Computed values

(001)-oriented PtAu4Ag4 surface (space group I4/mmm, tetragonal), 6.2 Å film by DFT-PBEsol (remark: doubtful: the k-mesh, or the interpolation on it, may be too coarse) → density of states within about 0.2 eV of the Fermi energy 0.313 states/eV per atom
V9Te5Se3 (space group P1, triclinic) by DFT-PBEsol → ΔHf -0.5 eV atom⁻¹
Na2CdGe2S6 (space group Cc) by PBEsol0 → theoretical largest eigenvalue gap in the neighborhood of the Fermi level 4.048 eV, theoretical energy separation between the highest filled and lowest empty states 4.048 eV
(10-11)-oriented MgHfO3 surface (space group R-3, rhombohedral), 8.7 Å film by HSEsol → ionization potential 7.4 eV